First-principles data

Q: What does DFT (r2SCAN) give for an O atom (bonded to 2 In and 1 Zn; 3.24 Å from the defect) at interstitial H (charge -1; as H on metal; nearest metals Ga at 1.6 Å, Zn at 2.9 Å, Ga at 3.2 Å, In at 3.2 Å and Ga at 3.3 Å) in InGaZnO₄ (amorphous) (remark: such values missed their lab check; a learned potential made the glass; usually not the lowest form at this charge)?
A: The electric quadrupole coupling constant C_Q of the O-17 nucleus is 5.57 MHz and the η (EFG) is 0.03.